First-principles data

amorphous InGaZnO4, Ga atom (neighbours O at 1.89, 1.94, 1.97 and 2.00 Å; H at 1.59 Å; nearest metal Ga at 2.79 Å; 1.59 Å from the defect) at interstitial H (charge -1; as H on metal; nearest metals Ga at 1.6 Å, Zn at 1.8 Å, Ga at 2.9 Å, In at 3.0 Å and Ga at 3.2 Å); DFT (r2SCAN) (remark: such values missed their lab check; a learned potential made the glass; usually not the lowest form at this charge); ⁷¹Ga C_Q 24.0 MHz; electric field gradient asymmetry parameter 0.66